DFT results

non-crystalline InGaZnO$_4$, O atom (bonded to 2 In and 1 Ga; 1.56 Å from the defect) at an O vacancy (charge +2; the missing O was bonded to 1 In, 1 Ga and 1 Zn; nearest metals In at 2.2 Å, Ga at 2.4 Å, Zn at 2.7 Å, Zn at 2.8 Å and In at 3.2 Å) by r²SCAN (remark: such values missed their lab check; a learned potential made the glass) => ¹⁷O QCC (C_Q) 6.14 MHz, EFG tensor asymmetry 0.49